Simulation summary

Crystal  Space group  Functional  E_form [eV per atom]  experiment
tetragonal CaIn8  I4/mmm, tetragonal  r2SCAN  -0.16  -
tetragonal SrSmNiO4  I4mm, tetragonal  r2SCAN  -2.65  -
ScAlCl6  R3  r2SCAN+rVV10  -2.17  -
B1 BaTe  -  r2SCAN  -2.12  formation enthalpy -269.6 kJ/mol, or -1.397 eV/atom
cubic Ba2PtTiO6  Fm-3m, cubic  HSE06  -2.37  -
orthorhombic Ca5Sb2O2  Pbam, orthorhombic  r2SCAN  -2.12  -
monoclinic TiTaMo3S10  Cm, monoclinic  r2SCAN  -1.06  -
cubic Pb2AlTaO6  Fm-3m, cubic  r2SCAN  -2.43  -
hexagonal Pt3In2Ga  P6/mmm, hexagonal  r2SCAN+rVV10  -0.54  -
CsCdBi  P63/mmc  r2SCAN+rVV10  -0.42  -
AcSi2H  P3m1  r2SCAN  -0.39  -
cubic Rh2BeSi  Fm-3m, cubic  r2SCAN  -0.85  -